First-principles data

[PBEsol] VSnGe [No. 151]: ΔHf = 0.0 eV per atom
[LDA (VWN)] NdScSb [No. 139]: density of states within about 0.2 eV of the Fermi energy = 5.059 states/eV per atom, spin polarization around the Fermi energy = 81.39 %, highest spin magnetic moment among all atomic sites = 3.576 μ_B
[PET-OMat-S (machine-learned potential)] Ba4CuAuSb2 [No. 123]: ΔHf = -0.7 eV per atom
[B1WC] rhenium hexafluoride [No. 162]: magnetic moment = 0.1 Bohr magnetons per atom